Simulation summary

[r2SCAN] Cr₂Pt₉Ga (#123) (remark: metallic, and in good metals electrons carry most of the heat): bulk over shear modulus = 2.80, longitudinal sound speed = 4.42 km/s, transverse sound speed = 2.17 km/s, mean sound speed = 2.44 km/s, Debye temperature = 296 K, minimum lattice thermal conductivity = 0.81 W/(m K)
[r2SCAN] Pd₃Be (#63) (remark: metallic, and in good metals electrons carry most of the heat): bulk over shear modulus = 4.51, longitudinal sound speed = 4.68 km/s, transverse sound speed = 1.93 km/s, mean sound speed = 2.19 km/s, Debye temperature = 277 K, minimum lattice thermal conductivity = 0.86 W/(m K)
[r2SCAN] MgNiRh (Imma) (remark: metallic, and in good metals electrons carry most of the heat): bulk over shear modulus = 2.12, longitudinal sound speed = 5.90 km/s, transverse sound speed = 3.18 km/s, mean sound speed = 3.54 km/s, Debye temperature = 435 K, minimum lattice thermal conductivity = 1.2 W/(m K)
[r2SCAN] FePd₂Cu (#139) (remark: metallic, and in good metals electrons carry most of the heat): bulk over shear modulus = 2.65, longitudinal sound speed = 5.15 km/s, transverse sound speed = 2.58 km/s, mean sound speed = 2.89 km/s, Debye temperature = 361 K, minimum lattice thermal conductivity = 1.0 W/(m K)
[r2SCAN+rVV10] C₁₂H₄B₂Br₂Cl₄ (#15): bulk over shear modulus = 1.97, longitudinal sound speed = 3.04 km/s, transverse sound speed = 1.67 km/s, mean sound speed = 1.87 km/s, Debye temperature = 228 K, minimum lattice thermal conductivity = 0.60 W/(m K)
[r2SCAN] Sc₆AgIn₅ (#65) (remark: metallic, and in good metals electrons carry most of the heat): bulk over shear modulus = 2.10, longitudinal sound speed = 4.49 km/s, transverse sound speed = 2.42 km/s, mean sound speed = 2.71 km/s, Debye temperature = 288 K, minimum lattice thermal conductivity = 0.66 W/(m K)
[r2SCAN+U] Y₂V₂O₇ (#227): bulk over shear modulus = 2.17, longitudinal sound speed = 8.09 km/s, transverse sound speed = 4.32 km/s, mean sound speed = 4.83 km/s, Debye temperature = 639 K, minimum lattice thermal conductivity = 1.8 W/(m K)
[r2SCAN] Nb₄Ge₂CN (#164) (remark: metallic, and in good metals electrons carry most of the heat): bulk over shear modulus = 2.18, longitudinal sound speed = 6.50 km/s, transverse sound speed = 3.47 km/s, mean sound speed = 3.88 km/s, Debye temperature = 476 K, minimum lattice thermal conductivity = 1.3 W/(m K)
[r2SCAN+U] MnInTaO₆ (#102): bulk over shear modulus = 2.19, longitudinal sound speed = 6.97 km/s, transverse sound speed = 3.71 km/s, mean sound speed = 4.15 km/s, Debye temperature = 552 K, minimum lattice thermal conductivity = 1.6 W/(m K)
[r2SCAN] Cu₃Au₁₂In (#123) (remark: metallic, and in good metals electrons carry most of the heat): bulk over shear modulus = 7.87, longitudinal sound speed = 3.22 km/s, transverse sound speed = 1.06 km/s, mean sound speed = 1.21 km/s, Debye temperature = 140 K, minimum lattice thermal conductivity = 0.45 W/(m K)
[r2SCAN] VZn₈ (#139) (remark: metallic, and in good metals electrons carry most of the heat): bulk over shear modulus = 2.20, longitudinal sound speed = 4.53 km/s, transverse sound speed = 2.41 km/s, mean sound speed = 2.69 km/s, Debye temperature = 332 K, minimum lattice thermal conductivity = 0.89 W/(m K)
[r2SCAN] Ca₃Au₄Al₄ (#217) (remark: metallic, and in good metals electrons carry most of the heat): bulk over shear modulus = 4.49, longitudinal sound speed = 3.76 km/s, transverse sound speed = 1.56 km/s, mean sound speed = 1.76 km/s, Debye temperature = 187 K, minimum lattice thermal conductivity = 0.49 W/(m K)